Simulation summary

According to HSE, the Ba_Mo defect in α-MoTe2 (remark: this charge state isn't settled) has a distance between Ba and its nearest neighbor Te in the 0 charge state of 3.10 angstrom, an off-center displacement of Ba (charge state 0) of 0.11 angstrom, a distance between Ba and its nearest neighbor Te in the -1 charge state of 3.08 angstrom, an off-center displacement of Ba (charge state -1) of 0.10 angstrom, a distance between Ba and its nearest neighbor Te in the -2 charge state of 3.08 angstrom and an off-center displacement of Ba (charge state -2) of 0.06 angstrom.